Computed values

HSE12 gives the (110) surface of NbW2Mo (space group F-43m) (11.2 Å film) (remark: doubtful) a density of states within about 0.2 eV of the Fermi energy of 0.454 states/eV per atom. DFT-PBEsol predicts that a neutral In vacancy (12-fold site) in CaMnIn5 (space group P4/mmm) (28-atom cell) has a density of states within about 0.4 eV of the Fermi energy of 0.536 states/eV per atom, a total magnetic moment per cell of 0.000 μB and a largest on-site spin moment of 3.187 μB.